When gaseous VMe2 (name: dimethylvanadium) is calculated with ωB97M-V//ωB97X-D3(BJ), the V 3d character of the vertically ionized orbital is 70 %, the V 4s character of the vertically ionized orbital is 22 %, the C 2p character of the vertically ionized orbital is 5 % and the RMS radius of the vertically ionized orbital is 1.3 Å.
When diffusion of Mo-site Ga via Mo vacancies in body-centered cubic Mo (path: the lowest for long-range travel) is calculated with r²SCAN, the diffusion barrier is 1.58 eV.
We ran harmonic transition-state theory on r²SCAN+rVV10//rev-vdW-DF2 on the reaction cyclo[CH(SiCl₃)CHCHCHCH]* → cyclo[CH(SiCl₂)CHCHCHCH]* + Cl* on Si-terminated CoSi₂(111) (remark: the same calculation in rev-vdW-DF2 missed its lab check on barriers) and found that its base-10 logarithm of the forward reaction rate constant in s⁻¹ at 200 °C is -0.4, its base-10 logarithm of the forward reaction rate constant in s⁻¹ at 300 °C is 1.9, its base-10 logarithm of the forward reaction rate constant in s⁻¹ at 400 °C is 3.6, its log10 kb (s⁻¹ per site, unit coverages) at 300 °C is -5.7 and its common logarithm of the reaction probability per molecule striking the surface from the gas at 300 °C is -8.8.
We ran r²SCAN+rVV10 on a 3-atom Pt cluster on TiN(111), with a full layer of O in the places of the next N (lowest heaped or upright form) (remark: an idealized termination) and found that its minimum Pt–Pt distance within the cluster is 2.41 Å, its closest contact with a surface O atom is 2.07 Å, its net Bader charge of the cluster is 0.34 e, its net spin magnetisation of the cluster by Hirshfeld partitioning is 0.0 Bohr magnetons and its adhesion energy of the cluster to the support, without cluster relaxation energy (positive = attractive) is 2.69 eV.
When the initial uptake of HfCl4 after the inhibitor ethanol (100 Pa; a full layer wherever it stays) on bare C54-TiSi₂(001) surface relative to amorphous SiO₂ (OH density 4.1 nm⁻²) (precursor at 10 Pa) is calculated with transition-state theory on rev-vdW-DF2//r²SCAN+rVV10 (no better than guessing on published processes) (remark: this method missed its lab check on sticking probabilities; first steps on ideal surfaces, not a film's selectivity; one patch of a glass that a learned potential made; the limits are for a further step that takes 1 s or no time; the slab has a lower form; this approach missed its lab check on selectivity; uptake on TiSi2(001) is rough), the lower-bound estimate of the decadic logarithm of the uptake-rate ratio of TiSi₂(001) to SiO₂ at 150 °C is -21.9, the lower-bound estimate of the decadic logarithm of the uptake-rate ratio of TiSi₂(001) to SiO₂ at 250 °C is -20.7, the lower-bound estimate of the decadic logarithm of the uptake-rate ratio of TiSi₂(001) to SiO₂ at 350 °C is -19.5, the upper limit of the common logarithm of the ratio of the uptake rate on the (001) surface of TiSi₂ to that on SiO₂ at 150 °C is -10.1, the upper limit of the common logarithm of the ratio of the uptake rate on the (001) surface of TiSi₂ to that on SiO₂ at 250 °C is -8.6 and the upper limit of the common logarithm of the ratio of the uptake rate on the (001) surface of TiSi₂ to that on SiO₂ at 350 °C is -7.3.
We ran RPBE on r²SCAN geometries on Ta-site W in amorphous TaB₂ (mean over sites) (remark: not checked against measurements; a learned potential made the glass) and found that its E_f of the substitutional defect relative to bulk W and bulk Ta is 1.05 eV.
When a Zn atom (neighbours O at 1.85 and 1.96 Å; H at 1.55 Å; nearest metal In at 3.24 Å; 1.55 Å from the defect) at interstitial H (charge -1; as H on metal; nearest metals Zn at 1.6 Å, In at 2.5 Å, Zn at 2.7 Å, Zn at 3.0 Å and In at 3.1 Å) in a-InGaZnO₄ (low density, 4.75 g/cc) is calculated with HSE06 on r²SCAN geometries (remark: such values missed their lab check; a learned potential made the glass; usually not the lowest form at this charge; includes a lasting rearrangement of the glass), the ⁶⁷Zn quadrupolar coupling constant C_Q is 54.4 MHz and the quadrupolar asymmetry parameter ηQ is 0.68.
When the aqueous half-reaction [Cu(C3H4N2)2(H2O)4]²⁺ + e⁻ ⇌ [Cu(C3H4N2)2]⁺ + 4 H2O (ligand, in any protonation state: pyrazole) is calculated with PBE0-D3(BJ)/SMD//B3LYP-D4 with 12 explicit outer waters (remark: the method's mean absolute error on like measurements is 0.19 V), the standard reduction potential E° versus the standard hydrogen electrode is 0.41 V.